{"compound": "CaMgPF", "space_group": "P4/nmm, no. 129", "method": "GLLB-SC", "remark": "doubtful", "orientationally averaged effective hole mass (harmonic average) [m0]": 0.742}
{"compound": "NbMoGa6", "space_group": "P4/mmm, no. 123", "method": "hybrid DFT (HSE06)", "mean atomic volume [Å3/atom]": 15.4}
{"compound": "SnSc2Te4", "space_group": "I-4m2, no. 119", "method": "HSEsol", "calculated energy gap [eV]": 0.72}
{"compound": "monoclinic yttria", "space_group": "C2/m, no. 12", "system": "(010) biaxial strain, ε = +1.5%", "measured": "unstrained Y2O3 (Ia-3): band gap 5.6 eV (approximate value)", "method": "hybrid DFT (HSE06)", "calculated min. direct gap [eV]": 5.794}